| formula | symmetry | expt. | method | result |
|---|---|---|---|---|
| Bi1 F6 La1 | Amm2, #38 | - | r2SCAN | mass density 6.90 g/cc; decomposition energy (negative if stable) 22 meV atom⁻¹; crystal binding energy relative to isolated atoms 4.97 eV per atom |
| Ca2 O4 Zr1 | C2/m, #12 | - | r2SCAN | mass density 3.54 g/cc; decomposition energy (negative if stable) 156 meV atom⁻¹; crystal binding energy relative to isolated atoms 6.37 eV per atom |
| C5 Nb4 Ta1 | Immm, #71 | - | r2SCAN | mass density 9.06 g/cc; decomposition energy (negative if stable) 12 meV atom⁻¹; crystal binding energy relative to isolated atoms 7.82 eV per atom; DOS at the Fermi level 0.35 per eV per atom |
| Li3 Pb1 | Fm-3m, #225 | density 5.06 g/cm³ (β-Li3Bi type, X-ray density, X-ray diffraction) | r2SCAN | mass density 5.10 g/cc; decomposition energy (negative if stable) 1 meV atom⁻¹; crystal binding energy relative to isolated atoms 2.28 eV per atom; DOS at the Fermi level 0.31 per eV per atom |
| Au1 Hf2 Sb3 | P-4m2, #115 | - | r2SCAN | mass density 11.22 g/cc; decomposition energy (negative if stable) 29 meV atom⁻¹; crystal binding energy relative to isolated atoms 4.44 eV per atom; DOS at the Fermi level 0.47 per eV per atom |
| NaCl-type strontium monosulfide | - | density 3.643 g/cm³, cohesive energy 910 kJ/mol, or 4.72 eV per atom (heats of formation) | r2SCAN+rVV10 | mass density 3.65 g/cc; decomposition energy (negative if stable) -387 meV atom⁻¹; crystal binding energy relative to isolated atoms 4.99 eV per atom |
| Co1 La6 Tc1 | P-31m, #162 | - | r2SCAN+rVV10 | mass density 6.62 g/cc; decomposition energy (negative if stable) 33 meV atom⁻¹; crystal binding energy relative to isolated atoms 4.62 eV per atom; DOS at the Fermi level 0.88 per eV per atom |
| N4 Ti6 Zn1 | Cmcm, #63 | - | r2SCAN | mass density 5.49 g/cc; decomposition energy (negative if stable) 25 meV atom⁻¹; crystal binding energy relative to isolated atoms 5.96 eV per atom; DOS at the Fermi level 0.46 per eV per atom |